DFT results

orthorhombic-phase (100) Hf0.5Zr0.5O2 on top of a-SiO2, Zr atom (bonded to 7 O at 2.05 to 2.45 Å; 2.4 Å from the defect's centre; 4.2 Å into the orthorhombic Hf0.5Zr0.5O2 from the interface) at an O vacancy (charge +2; 3.0 Å into the orthorhombic Hf0.5Zr0.5O2 from the interface) in a stack by r2SCAN ΔSCF on HSE06 geometries (remark: atoms' shifts narrowly missed their lab check; one small model of the interface; the alloy is an ordered stand-in) => Zr 3d binding energy shift with respect to the same atom without the defect 0.36 eV